Relaxed structures from a DFT study of the aqueous equilibrium [Mn(C2H6O7P2)(H2O)4] ⇌ [Mn(C2H5O7P2)(H2O)4]⁻ + H⁺; ligand, in any protonation state: 1-hydroxyethane-1,1-diphosphonate

They can include metastable forms and fragments. Learned potentials proposed many of the starting structures.

A dissolved species (2 C, 13 H, 1 Mn, 11 O and 2 P atoms, charge -1, sextet), relaxed in B3LYP-D4 in a continuum of water:
29
pbc="F F F"
Mn -0.347 1.028 -1.237
O -1.142 -0.787 -0.332
P -0.143 -1.885 -0.002
O 0.801 -2.283 -1.102
O -0.96 -3.234 0.367
C 0.754 -1.398 1.531
C -0.16 -1.513 2.757
O 1.872 -2.292 1.685
P 1.444 0.356 1.367
O 1.431 0.72 -0.134
O 0.531 1.301 2.15
O 2.85 0.214 1.925
H -0.418 -2.568 2.936
H 0.353 -1.127 3.649
H -1.09 -0.943 2.621
O 0.388 -0.319 -2.905
O -1.154 2.293 0.425
O 0.59 2.796 -2.273
O -2.235 1.414 -2.377
H -0.568 1.972 1.186
H -2.514 2.339 -2.471
H -0.002 3.518 -2.539
H 1.198 -0.005 -3.335
H -1.723 -3.098 0.954
H 0.649 -1.127 -2.388
H -2.271 1.044 -3.274
H 2.635 -1.714 1.89
H 1.293 3.221 -1.755
H -2.063 2.076 0.683

A dissolved species (2 C, 11 H, 1 Mn, 10 O and 2 P atoms, charge -1, sextet), relaxed in B3LYP-D4 in a continuum of water:
26
pbc="F F F"
Mn 0.3 0.629 -1.255
O -0.746 1.223 0.528
P -1.486 0.228 1.42
O -2.158 0.781 2.635
O -2.597 -0.527 0.527
C -0.277 -1.109 1.821
C 0.771 -0.604 2.818
O -1.021 -2.201 2.395
P 0.512 -1.7 0.232
O 1.626 -0.689 -0.108
O -0.567 -1.502 -0.869
O 0.944 -3.124 0.478
H 0.29 -0.379 3.782
H 1.268 0.305 2.454
H 1.539 -1.375 2.985
O 1.461 2.515 -1.183
O -1.425 1.231 -2.517
O 1.287 0.117 -3.183
H -2.099 -1.011 -0.188
H -0.516 -3.013 2.215
H 1.668 2.966 -2.017
H 1.118 3.204 -0.591
H -2.128 1.707 -2.046
H -1.26 1.744 -3.325
H 2.205 -0.192 -3.113
H 1.292 0.78 -3.892

A dissolved species (2 C, 13 H, 1 Mn, 11 O and 2 P atoms, charge -1, sextet), relaxed in B3LYP-D4 in a continuum of water:
29
pbc="F F F"
Mn -0.23 1.165 -1.14
O -1.133 -0.651 -0.346
P -0.196 -1.818 -0.078
O 0.742 -2.192 -1.192
O -1.084 -3.144 0.193
C 0.703 -1.476 1.493
C -0.235 -1.619 2.697
O 1.771 -2.435 1.604
P 1.485 0.247 1.445
O 1.51 0.704 -0.03
O 0.612 1.189 2.277
O 2.874 -0.006 2.008
H -0.551 -2.668 2.807
H 0.285 -1.317 3.619
H -1.131 -0.992 2.587
O 0.551 -0.093 -2.865
O -0.893 2.447 0.564
O 0.589 2.957 -2.204
O -2.195 1.526 -2.181
H -0.379 2.022 1.326
H -2.149 1.937 -3.059
H 0.483 2.984 -3.169
H 1.412 0.195 -3.205
H -1.839 -3.012 0.79
H 0.723 -0.949 -2.387
H -2.729 0.724 -2.304
H 2.561 -1.91 1.846
H 0.274 3.819 -1.889
H -1.831 2.367 0.794

A dissolved species (2 C, 13 H, 1 Mn, 11 O and 2 P atoms, charge -1, sextet), relaxed in B3LYP-D4 in a continuum of water:
29
pbc="F F F"
Mn 1.563 -0.478 0.073
O -0.342 -1.013 -0.842
P -1.574 -0.884 0.036
O -1.495 -1.498 1.409
O -2.746 -1.608 -0.815
C -2.032 0.898 0.13
C -2.648 1.375 -1.19
O -2.995 1.051 1.19
P -0.518 1.934 0.584
O 0.525 0.978 1.203
O 0.03 2.561 -0.699
O -1.083 2.922 1.592
H -3.619 0.883 -1.35
H -1.996 1.147 -2.044
H -2.81 2.463 -1.16
O 1.136 -1.912 1.778
O 3.591 -0.087 0.953
O 1.942 1.012 -1.547
O 2.541 -2.099 -1.149
H -3.57 -1.739 -0.315
H -2.696 1.834 1.696
H 0.14 -1.89 1.778
H 1.378 -2.835 1.606
H 4.357 -0.234 0.374
H 3.792 -0.573 1.769
H 1.245 1.707 -1.305
H 2.799 1.463 -1.499
H 3.168 -2.672 -0.679
H 1.915 -2.704 -1.577

A dissolved species (2 C, 13 H, 1 Mn, 11 O and 2 P atoms, charge -1, sextet), relaxed in B3LYP-D4 in a continuum of water:
29
pbc="F F F"
Mn 0.402 -0.416 1.549
O 2.142 2.104 -1.845
P 1.498 0.886 -1.203
O 2.209 -0.441 -1.473
O 1.26 1.066 0.312
C -0.199 0.824 -2.038
C -0.235 -0.246 -3.133
O -0.442 2.117 -2.626
P -1.515 0.522 -0.785
O -1.133 -0.704 0.025
O -2.825 0.059 -1.616
O -1.827 1.775 -0.009
H 0.618 -0.117 -3.817
H -1.164 -0.157 -3.715
H -0.186 -1.258 -2.708
O -0.85 1.253 2.445
O -0.625 -2.022 2.74
O 1.818 -0.172 3.27
O 1.79 -1.91 0.639
H 2.323 -0.957 3.538
H -1.551 -2.18 2.494
H 2.01 -1.448 -0.234
H -1.314 1.577 1.626
H 0.424 2.575 -2.603
H 1.375 -2.753 0.4
H 1.455 0.193 4.092
H -3.276 0.787 -2.075
H -1.554 0.963 3.046
H -0.631 -1.918 3.705

A dissolved species (2 C, 11 H, 1 Mn, 10 O and 2 P atoms, charge -1, sextet), relaxed in B3LYP-D4 in a continuum of water:
26
pbc="F F F"
Mn 1.101 1.009 0.023
O -2.257 0.268 -2.33
P -1.249 0.173 -1.218
O -0.986 1.486 -0.437
O 0.154 -0.357 -1.619
C -1.853 -0.981 0.13
C -2.744 -2.101 -0.397
O -2.621 -0.204 1.072
P -0.386 -1.665 1.038
O 0.492 -0.478 1.435
O 0.391 -2.519 -0.09
O -0.784 -2.593 2.142
H -3.072 -2.754 0.426
H -3.633 -1.673 -0.882
H -2.209 -2.715 -1.134
O 1.471 2.448 1.669
O 3.104 0.064 -0.167
O 1.885 2.501 -1.434
H -2.211 0.679 1.106
H 0.512 -1.911 -0.868
H 2.245 3.031 1.611
H 1.493 2.075 2.565
H 3.327 -0.584 0.52
H 3.885 0.636 -0.248
H 1.249 3.183 -1.705
H 2.697 2.983 -1.207

A dissolved species (2 C, 15 H, 1 Mn, 12 O and 2 P atoms, charge -1, sextet), relaxed in B3LYP-D4 in a continuum of water:
32
pbc="F F F"
Mn 0.895 -1.55 -0.919
O -0.312 -1.026 0.683
P -1.616 -0.2 0.579
O -2.655 -0.614 1.596
O -2.114 -0.227 -0.881
C -1.124 1.578 0.922
C -2.368 2.415 1.222
O -0.511 2.16 -0.247
P 0.119 1.665 2.294
O -0.347 0.889 3.489
O 0.189 3.251 2.672
O 1.486 1.386 1.715
H -3.112 2.291 0.421
H -2.829 2.111 2.171
H -2.103 3.481 1.285
O 0.064 -0.06 -2.418
O 1.67 -3.346 0.176
O 2.13 -2.335 -2.602
O 2.438 -0.16 -0.19
O -0.989 -2.665 -1.654
H 0.362 1.754 -0.37
H -0.547 3.546 3.234
H -0.813 0.088 -1.961
H 0.498 0.805 -2.459
H 1.376 -3.384 1.101
H 2.634 -3.461 0.212
H 2.361 -1.698 -3.297
H 2.96 -2.787 -2.382
H 2.859 0.429 -0.834
H 2.068 0.434 0.531
H -1.636 -1.937 -1.483
H -1.032 -2.833 -2.608

A dissolved species (2 C, 9 H, 1 Mn, 9 O and 2 P atoms, charge -1, sextet), relaxed in B3LYP-D4 in a continuum of water:
23
pbc="F F F"
Mn -0.929 -1.479 -0.447
O 0.114 -0.124 -1.629
P 1.146 0.84 -1.032
O 2.352 -0.034 -0.412
O 1.722 1.844 -1.976
C 0.367 1.632 0.458
C 1.367 2.526 1.182
O -0.715 2.461 -0.007
P -0.348 0.296 1.563
O 0.509 -0.969 1.283
O -1.715 -0.001 0.884
O -0.414 0.755 2.99
H 1.766 3.292 0.5
H 0.872 3.03 2.025
H 2.208 1.939 1.575
O -0.205 -3.511 -0.489
O -2.781 -2.096 -1.386
H 1.958 -0.599 0.305
H -1.489 1.882 -0.129
H 0.715 -3.65 -0.207
H -0.313 -4.03 -1.303
H -3.454 -1.41 -1.528
H -2.735 -2.596 -2.217

A dissolved species (2 C, 9 H, 1 Mn, 9 O and 2 P atoms, charge -1, sextet), relaxed in B3LYP-D4 in a continuum of water:
23
pbc="F F F"
Mn -0.934 -1.466 -0.451
O 0.078 -0.09 -1.633
P 1.118 0.874 -1.048
O 2.348 0 -0.477
O 1.66 1.899 -1.99
C 0.374 1.634 0.475
C 1.387 2.523 1.188
O -0.727 2.462 0.055
P -0.299 0.272 1.576
O 0.557 -0.981 1.247
O -1.685 -0.02 0.93
O -0.327 0.704 3.013
H 1.762 3.304 0.508
H 0.912 3.008 2.053
H 2.244 1.936 1.546
O -0.291 -3.524 -0.453
O -2.777 -2.047 -1.434
H 1.977 -0.581 0.239
H -1.5 1.878 -0.052
H 0.601 -3.71 -0.115
H -0.382 -4.048 -1.266
H -3.365 -1.339 -1.744
H -2.73 -2.687 -2.164

A dissolved species with 12 outer waters (2 C, 37 H, 1 Mn, 23 O and 2 P atoms, charge -1, sextet), relaxed in B3LYP-D4 in a continuum of water:
65
pbc="F F F"
Mn 1.228 -0.856 -0.167
O -0.655 -0.952 -1.289
P -1.961 -0.821 -0.523
O -2.051 -1.65 0.737
O -3.122 -1.239 -1.538
C -2.23 0.963 -0.149
C -2.676 1.724 -1.403
O -3.259 1.041 0.857
P -0.663 1.72 0.557
O 0.212 0.575 1.11
O 0.063 2.441 -0.577
O -1.2 2.641 1.646
H -3.672 1.38 -1.715
H -1.975 1.571 -2.234
H -2.731 2.801 -1.189
O 0.405 -2.644 1.036
O 3.042 -0.962 1.17
O 2.004 0.886 -1.36
O 2.303 -2.193 -1.523
H -4.029 -1.067 -1.152
H -2.989 1.745 1.478
H -0.568 -2.429 1.025
H 0.496 -3.48 0.553
H 3.621 -1.692 0.852
H 2.729 -1.257 2.067
H 1.314 1.582 -1.137
H 2.836 1.182 -0.918
H 3.033 -2.699 -1.109
H 1.83 -2.789 -2.159
O -0.261 -1.195 -3.964
H 0.532 -0.623 -4.084
H -0.499 -1.063 -3.015
O -2.166 5.083 0.805
H -1.858 4.214 1.156
H -1.688 5.147 -0.05
O -2.485 -1.171 3.371
H -2.376 -1.32 2.398
H -2.618 -2.055 3.745
O 0.861 -3.591 -3.341
H 0.429 -2.766 -3.688
H 1.389 -3.933 -4.079
O -5.364 -0.448 -0.272
H -5.736 -1.101 0.34
H -4.864 0.178 0.294
O 4.128 1.425 0.286
H 5.033 1.272 -0.026
H 3.87 0.593 0.746
O -0.636 4.825 -1.572
H 0.166 5.368 -1.559
H -0.352 3.937 -1.218
O 2.01 0.42 -4.058
H 2.075 0.601 -3.088
H 2.794 -0.109 -4.265
O 4.396 -3.105 0.049
H 5.316 -3.024 -0.249
H 4.359 -3.941 0.54
O 1.861 -2.044 3.364
H 1.34 -2.5 2.67
H 1.24 -1.326 3.646
O 0.025 -0.062 3.729
H -0.862 -0.493 3.738
H 0.123 0.208 2.778
O -0.494 2.646 4.279
H -0.753 2.741 3.331
H -0.269 1.692 4.318

A dissolved species with 12 outer waters (2 C, 37 H, 1 Mn, 23 O and 2 P atoms, charge -1, sextet), relaxed in B3LYP-D4 in a continuum of water:
65
pbc="F F F"
Mn 1.552 -0.309 -0.747
O -0.515 -0.764 -1.414
P -1.674 -0.623 -0.426
O -1.411 -1.33 0.897
O -3.005 -1.169 -1.089
C -2.046 1.162 -0.14
C -2.766 1.758 -1.353
O -2.952 1.267 0.962
P -0.443 2.113 0.188
O 0.619 1.067 0.594
O -0.042 2.805 -1.114
O -0.738 3.078 1.329
H -3.754 1.291 -1.465
H -2.193 1.6 -2.275
H -2.904 2.839 -1.211
O 1.218 -1.887 0.859
O 3.596 0.146 0.142
O 1.761 1.3 -2.281
O 2.481 -1.764 -2.13
H -3.086 -2.176 -1.171
H -2.531 0.956 1.797
H 0.25 -1.73 1.013
H 1.253 -2.823 0.551
H 4.169 -0.621 0.293
H 3.423 0.545 1.037
H 1.126 1.988 -1.919
H 2.666 1.687 -2.228
H 3.205 -2.288 -1.756
H 1.765 -2.416 -2.364
O 2.573 1.187 2.433
H 1.79 1.234 1.825
H 2.471 0.317 2.885
O -1.734 0.134 3.211
H -1.407 -0.453 2.497
H -1.009 0.765 3.422
O 0.253 -3.239 -2.458
H -0.194 -2.43 -2.125
H 0.381 -3.788 -1.653
O 0.732 -4.458 -0.001
H 1.164 -5.297 0.216
H -0.147 -4.467 0.451
O 0.041 2.219 3.756
H -0.228 2.595 2.874
H 0.972 1.969 3.626
O -1.74 -4.002 1.029
H -2.088 -4.302 1.882
H -1.662 -3.013 1.087
O -2.376 5.175 0.985
H -2.061 5.871 1.58
H -1.775 4.398 1.153
O 4.341 2.085 -1.714
H 5.029 1.769 -2.32
H 4.268 1.39 -1.021
O -3.189 -3.774 -1.266
H -4.107 -4.076 -1.183
H -2.751 -4.024 -0.416
O -1.196 5.24 -1.609
H -0.763 4.36 -1.481
H -1.665 5.372 -0.759
O 2.178 -1.393 3.389
H 2.999 -1.885 3.54
H 1.876 -1.665 2.489
O -0.156 0.118 -4.016
H 0.631 0.616 -3.723
H -0.473 -0.248 -3.162

A dissolved species with 12 outer waters (2 C, 35 H, 1 Mn, 22 O and 2 P atoms, charge -1, sextet), relaxed in B3LYP-D4 in a continuum of water:
62
pbc="F F F"
Mn 0.342 0.88 -0.691
O -0.982 1.269 0.99
P -1.847 0.244 1.711
O -2.641 0.771 2.867
O -2.86 -0.421 0.657
C -0.73 -1.144 2.19
C 0.151 -0.73 3.372
O -1.587 -2.24 2.542
P 0.296 -1.586 0.69
O 1.431 -0.544 0.604
O -0.609 -1.321 -0.542
O 0.767 -3.019 0.84
H -0.475 -0.566 4.261
H 0.702 0.195 3.154
H 0.882 -1.521 3.6
O 1.555 2.597 -0.047
O -1.112 2.098 -1.902
O 1.443 0.736 -2.566
H -2.309 -0.858 -0.043
H -1.038 -3.011 2.822
H 1.521 3.366 -0.637
H 1.306 2.932 0.859
H -1.572 2.726 -1.29
H -0.581 2.655 -2.524
H 2.405 0.472 -2.57
H 0.992 0.231 -3.291
O 0.075 -2.801 -2.756
H 0.131 -2.133 -3.469
H -0.205 -2.278 -1.965
O 3.729 -1.603 -0.44
H 3.337 -2.418 -0.832
H 2.948 -1.176 -0.007
O 2.248 -3.816 -1.323
H 1.611 -3.489 -1.999
H 1.748 -3.651 -0.486
O -2.139 3.567 0.158
H -1.565 4.322 0.351
H -1.73 2.805 0.638
O 0.006 -0.57 -4.445
H 0.127 -0.378 -5.387
H -0.913 -0.274 -4.211
O 4.031 0.086 -2.497
H 3.997 -0.58 -1.753
H 4.31 -0.416 -3.277
O 0.813 3.297 -3.422
H 1.235 2.426 -3.24
H 0.711 3.334 -4.385
O -1.516 3.155 3.654
H -1.958 2.309 3.392
H -2.101 3.852 3.32
O -3.39 -1.992 4.649
H -3.364 -2.872 5.052
H -2.744 -2.042 3.907
O 0.964 3.376 2.455
H 0.056 3.297 2.842
H 1.263 4.268 2.687
O -2.378 0.207 -3.429
H -3.03 0.622 -4.013
H -2.036 0.937 -2.86
O 0.116 -4.37 3.043
H 0.466 -3.997 2.192
H -0.299 -5.212 2.802

A dissolved species with 12 outer waters (2 C, 35 H, 1 Mn, 22 O and 2 P atoms, charge -1, sextet), relaxed in B3LYP-D4 in a continuum of water:
62
pbc="F F F"
Mn 0.603 0.49 -0.836
O -0.539 0.905 0.955
P -1.35 -0.113 1.74
O -2.048 0.465 2.946
O -2.466 -0.758 0.789
C -0.231 -1.519 2.151
C 0.736 -1.117 3.27
O -1.083 -2.594 2.556
P 0.68 -1.955 0.572
O 1.808 -0.915 0.414
O -0.327 -1.666 -0.574
O 1.154 -3.393 0.644
H 0.175 -0.951 4.201
H 1.282 -0.198 3.018
H 1.471 -1.918 3.443
O 1.638 2.391 -0.499
O -1.081 1.207 -2.054
O 1.909 0.166 -2.595
H -1.984 -1.208 0.048
H -0.526 -3.366 2.808
H 1.83 2.818 -1.362
H 1.16 3.046 0.073
H -1.628 1.859 -1.568
H -0.852 1.614 -2.924
H 2.655 -0.446 -2.338
H 2.285 1.035 -2.864
O -2.726 -0.851 5.256
H -2.478 -0.392 4.419
H -3.065 -0.146 5.828
O -0.484 2.781 3.564
H -1.014 3.373 4.117
H -1.064 2.005 3.396
O -3.907 2.412 2.12
H -4.741 1.958 1.929
H -3.31 1.706 2.46
O 0.211 4.082 1.143
H -0.644 3.977 0.678
H 0.045 3.628 2.002
O -2.114 2.905 -0.026
H -2.899 2.871 0.562
H -1.534 2.211 0.37
O 2.128 2.838 -3.197
H 1.327 2.728 -3.761
H 2.757 3.361 -3.717
O -0.184 2.058 -4.487
H -0.74 2.487 -5.154
H -0.024 1.137 -4.805
O 2.155 -3.978 -1.913
H 1.842 -3.892 -0.982
H 1.387 -3.647 -2.433
O 3.599 -1.604 -1.535
H 3.206 -2.472 -1.791
H 3.093 -1.38 -0.716
O -0.183 -2.867 -3.008
H -0.035 -2.15 -3.656
H -0.271 -2.407 -2.135
O 0.441 -0.619 -4.727
H 1.07 -0.395 -3.994
H 0.997 -0.906 -5.466
O 0.679 -4.739 2.909
H 0.951 -4.363 2.03
H 0.258 -5.587 2.704
